DFT results

Sc6InGaAl4N12 (space group Cm)
functional: MACE-MPA-0 (machine-learned potential)
formation energy: -1.30 eV per atom

NiScP (space group Pnma, orthorhombic)
functional: WC
remark: doubtful: it includes the strain energy of another functional's geometry
formation energy: -1.31 eV per atom

NiBaO₃ (space group P6₃mc, hexagonal)
functional: PBEsol
formation energy: -1.78 eV per atom

Rb₂GeClI₂Br (space group Immm, orthorhombic)
functional: PBEsol
formation energy: -1.35 eV per atom